DFT results

| Formula | Symmetry | Theory | Remark | Result | experiment |
|---|---|---|---|---|---|
| half-Heusler HfRhAs | F-43m, #216 | PET-OMAD-S+D3(BJ) (machine-learned potential) | - | Hill shear modulus 59.41 GPa; modulus of elasticity (Hill average) 160.2 GPa; elastic stiffness constant C11 233.7 GPa; elastic stiffness constant C12 146.5 GPa; elastic stiffness constant C44 73.06 GPa; isotropic Poisson ratio (VRH) 0.348 | - |
| lonsdaleite (C) | - | r²SCAN | - | Hill shear modulus 554.0 GPa; modulus of elasticity (Hill average) 1179 GPa; elastic stiffness constant C11 1244 GPa; elastic stiffness constant C12 94.68 GPa; elastic stiffness constant C13 7.35 GPa; elastic stiffness constant C33 1352 GPa | C (diamond, Fd-3m): shear modulus = 533 GPa (polycrystal, 298 K), Young's modulus = 1200 GPa (298 K) |
| NaFeS2 | C2/m | HSE | not the ground state; doubtful: it relaxed to a cell whose proportions differ from the given one's by over 8% | Hill shear modulus 23.69 GPa; modulus of elasticity (Hill average) 59.75 GPa; maximum zone-centre vibrational frequency of the computational cell 463.3 cm⁻¹; isotropic Poisson ratio (VRH) 0.261; longitudinal acoustic velocity (polycrystalline average) 4.766 km/s; transverse elastic wave velocity in the polycrystal 2.711 km/s | - |
| SrCu2O2 | I41/amd | PET-OMAD-S (machine-learned potential) | - | Hill shear modulus 23.68 GPa; modulus of elasticity (Hill average) 64.46 GPa; elastic stiffness constant C11 103.9 GPa; elastic stiffness constant C12 34.38 GPa; elastic stiffness constant C13 73.31 GPa; elastic stiffness constant C33 203.1 GPa | - |
| Ba2CrNbSO5 | I4mm | GGA-PBEsol | not the ground state | Hill shear modulus 73.52 GPa; modulus of elasticity (Hill average) 184.0 GPa; maximum zone-centre vibrational frequency of the computational cell 671.5 cm⁻¹; largest on-site spin moment 2.448 μB; isotropic Poisson ratio (VRH) 0.251; longitudinal acoustic velocity (polycrystalline average) 5.994 km/s | - |
| CuAl3P2Te2 | P-4m2, #115 | GGA-PBEsol | - | Hill shear modulus 32.77 GPa; modulus of elasticity (Hill average) 85.28 GPa; elastic stiffness constant C11 124.4 GPa; elastic stiffness constant C12 35.72 GPa; elastic stiffness constant C13 56.33 GPa | - |
| Cd7Se6Te | R3m, #160 | GGA-PBEsol | - | Hill shear modulus 14.86 GPa; modulus of elasticity (Hill average) 40.56 GPa; elastic stiffness constant C11 74.36 GPa; elastic stiffness constant C12 40.21 GPa; elastic stiffness constant C13 35.52 GPa; elastic stiffness constant C33 78.97 GPa | - |
| Na2BaSnCl6 | R3, #146 | PET-OMAD-S (machine-learned potential) | - | Hill shear modulus 6.96 GPa; modulus of elasticity (Hill average) 18.77 GPa; elastic stiffness constant C11 29.87 GPa; elastic stiffness constant C12 19.33 GPa; elastic stiffness constant C13 14.89 GPa; elastic stiffness constant C33 27.98 GPa | - |